rev-vdW-DF2 gives the (11-20) surface of trigonal InGaP2 (P3m1) (6.0 Å film) an ionization energy of 5.68 eV.
mBEEF predicts that the (11-20) surface of MgPb2Sn2S5 (R3m) (8.0 Å film) has an ionization energy of 4.99 eV.
LDA+U+SOC predicts that the (001) surface of K2NiF4 (I4/mmm) (6.5 Å film) (remark: not the ground state) has an ionization energy of 5.91 eV.
HSE12s gives the (010) surface of monoclinic Cs2TlAs (P21/m) (7.5 Å film) an ionization energy of 2.58 eV.
hybrid DFT (HSE06) gives the (010) surface of monoclinic Pb3SeTe2 (C2/c) (6.7 Å film) an ionization energy of 4.50 eV.
Experiment gives SnO (P4/nmm) an ionisation energy of 4.65 eV (film, p-type, measured in air, photoelectron spectroscopy in air). DFT (LDA) gives a 2D sheet of α-SnO (2 layers) an ionization energy of 4.77 eV.
HLE17 predicts that the (100) surface of monoclinic SrTcO3 (C2/m) (18.2 Å film) has an ionization energy of 5.01 eV.
hybrid DFT (HSE06) gives the (100) surface of orthorhombic B2NP (Pmn21) (12.9 Å film) an ionization energy of 5.42 eV.
DFT (r2SCAN) predicts that the (100) surface of orthorhombic GeSi3 (Pmmn) (5.8 Å film, hydrogen-capped) has an ionization energy of 4.94 eV.
DFT (r2SCAN) gives the (100) surface of Pb3CdS4 (Imm2) (6.1 Å film) an ionization energy of 4.94 eV.
DFT (LDA) gives the (010) surface of monoclinic Ge3SSeTe (Cm) (4.0 Å film) an ionization energy of 5.09 eV.
HLE16 predicts that a (001) surface slab of CaO2 (about 14 Å thick, with Mg for the outermost Ca) has an ionization energy of 6.45 eV.
hybrid DFT (HSE06) predicts that the (11-20) surface of trigonal SrRu2O6 (P-31m) (10.5 Å film) (remark: doubtful: the k-points may have missed a band edge, or a crossing of bands) has an ionization energy of 5.46 eV.
hybrid DFT (HSE06) gives the (11-20) surface of hexagonal NaBC (P63/mmc) (8.4 Å film) an ionization energy of 3.27 eV.
hybrid DFT (HSE06) predicts that the (10-10) surface of alpha-UO3 (P-3m1) (9.8 Å film) has an ionization energy of 8.26 eV.
hybrid DFT (HSE06) predicts that the (100) surface of monoclinic Ga6PAs5 (C2) (6.0 Å film) has an ionization energy of 5.53 eV.
hybrid DFT (HSE06) predicts that the (001) surface of cubic BaAuGa (P213) (6.9 Å film) has an ionization energy of 2.83 eV.
hybrid DFT (HSE06) predicts that the (001) surface of monoclinic InNbO4 (P2/c) (5.1 Å film) has an ionization energy of 8.01 eV.
HSE03+SOC gives the (001) surface of CsAuTe (Pmma) (7.3 Å film) an ionization energy of 3.60 eV.
optB88-vdW gives the (100) surface of CdHg2S3 (I-4m2) (6.2 Å film) an ionization energy of 5.67 eV.
DFT (PBEsol) predicts that a Ge_{Sb} center (5-fold site) in a sheet of InSb2S4F (1 in 8) (remark: doubtful) has an ionization energy of 5.39 eV.
DFT (PBEsol) predicts that the (100) surface of monoclinic RbCuO2 (C2/c) (6.4 Å film) has an ionization energy of 2.71 eV.
vdW-DF2 predicts that the (110) surface of monoclinic AuSbTe (C2/c) (12.6 Å film) has an ionization energy of 5.02 eV.
HISS predicts that the (11-20) surface of trigonal CsRhSe2 (P-3m1) (9.7 Å film) has an ionization energy of 3.63 eV.
HISS gives the (100) surface of orthorhombic Ga5P2AsSb2 (Imm2) (8.1 Å film) an ionization energy of 5.27 eV.
DFT (r2SCAN) predicts that the (010) surface of monoclinic BeZnTe2 (Cm) (8.2 Å film) has an ionization energy of 5.53 eV.
DFT (PBEsol) gives the (11-20) surface of MgCdZn3Te5 (R3m) (4.4 Å film) an ionization energy of 5.50 eV.
rev-vdW-DF2 gives a (11-20) film of PbSnTe2 (about 9 Å thick ({110} on the underlying cubic axes)) an ionization energy of 4.57 eV.
DFT (PBEsol) gives the (010) surface of K2SrZn2S4 (C2/m) (4.0 Å film) an ionization energy of 4.59 eV.
DFT (r2SCAN) predicts that the (010) surface of monoclinic YInSe3 (P21/m) (6.2 Å film) has an ionization energy of 5.26 eV.
DFT (PBEsol) predicts that the (100) surface of orthorhombic FeSO4 (Pmn21) (5.9 Å film) (remark: not the ground state) has an ionization energy of 5.10 eV.
DFT (PBEsol) gives the (010) surface of monoclinic CaP4 (P21/c) (7.7 Å film) an ionization energy of 4.37 eV.